First-principles data

compound; system; theory; remark; isotropic ⁶⁹Ga hyperfine coupling a [MHz]; axial ⁶⁹Ga hyperfine coupling b (A∥ = a + 2b) [MHz]
GaN; Sc_Ga-N_i associate, charge 0, spin 1/2, about C1 symmetry, nucleus: Ga with 4 N at 1.91 to 1.95 Å, 2.54 Å from the atom with the most spin; PBEsol on HSE06 geometries; the isotropic part lacks core polarization; 191; 19.8